a-InGaZnO (In:Ga:Zn = 2:1:1), In atom (neighbours O at 2.10, 2.13, 2.17, 2.17 and 2.19 Å; nearest metal In at 3.16 Å; 2.13 Å from the defect) at an O vacancy (charge +1; the missing O was bonded to 3 In; nearest metals In at 1.8 Å, In at 2.1 Å, In at 2.3 Å, In at 3.1 Å and Ga at 3.3 Å) by HSE06 on r2SCAN geometries (remark: not checked against measurements; a learned potential made the glass; it may ionize in a larger cell; this method's Ga and In couplings were 30 to 70% too small in two measured radicals; the isotropic part lacks core polarization; this form is never the stable one in HSE06) -> isotropic hyperfine constant A_iso of ¹¹⁵In 715 MHz, ¹¹⁵In hyperfine interaction along the principal axis of weakest coupling 688 MHz, principal value of A(¹¹⁵In) with the second-largest magnitude 689 MHz, ¹¹⁵In HFCC (largest-magnitude principal component) 769 MHz
nitrogen substituting for oxygen in amorphous InGaZnO4 generated with a cooling rate of 3 K/ps, O site coordinated by one Ga (1.88 Å), two Zn (2.02, 2.10 Å) and one In (2.29 Å) in the pristine host, Fermi level at CBM, relative to ½N2 and ½O2 by DD-PBE0 (remark: a learned potential made the glass; not checked against measurements, and a related check on crystals missed; one site in one model; includes a lasting rearrangement of the glass) -> formation energy at charge +1 5.21 eV